Crystal; Symmetry; Case; Method; Remark; Result
aluminium (Al); -; (0001) surface slab, with a thickness of about 7 Å; DFT-PBE; -; electronic density of states near the Fermi level (within about 0.2 eV) 0.378 states/eV per atom
NiAs-type MoN; P63/mmc; (10-10) surface, 5.0 Å film; DFT-PBE; -; electronic density of states near the Fermi level (within about 0.2 eV) 0.555 states/eV per atom
TiNb4AlC2; P-6m2; -; vdW-DF-cx; -; electronic density of states near the Fermi level (within about 0.2 eV) 0.788 states/eV per atom
SnZrSe4; C2/m; two-dimensional (2D) nanosheet, 4 layers thick; vdW-DF-cx; -; electronic density of states near the Fermi level (within about 0.2 eV) 0.266 states/eV per atom
AlTiAs(010) slab; Fdd2; 11.1 Å thick film; DFT-PBE; -; electronic density of states near the Fermi level (within about 0.2 eV) 0.698 states/eV per atom
indium metal (In); P6_3/mmc; -; PBEsol+SOC; doubtful; "electronic density of states near the Fermi level (within about 0.2 eV) 0.451 states/eV per atom; average band velocity magnitude at E_F 10.35 10⁵ m/s"
V2AlC MAX phase; P63/mmc; (11-20) surface, 5.8 Å film; DFT-r2SCAN; doubtful: the average over energy may be far from the value at the Fermi level itself, and can even change the other way; electronic density of states near the Fermi level (within about 0.2 eV) 0.503 states/eV per atom
ordered Ta0.5Nb0.5N(11-20) slab; P-6m2; 8.9 Å thick film; DFT-PBE; -; electronic density of states near the Fermi level (within about 0.2 eV) 0.544 states/eV per atom